First-principles data

We ran PBEsol ΔSCF on r²SCAN+rVV10 geometries on a surface Ir atom (bonded to 9 Ir, and to C of the adsorbate; 0.2 Å above the adsorbate-free surface's top heavy atom) beside intact adsorbed MgCp2 on clean Ir(111) (coverage 0.98 per nm²) (remark: its lab check passed, but had no case like this; partly dissociated, with a bond stretched by over 18%) and found that its Ir 4f7/2 core-level binding energy relative to E_F (calibrated against one experimental peak) is 60.52 eV and its Ir 4f7/2 core-level shift with respect to the substrate line is -0.29 eV.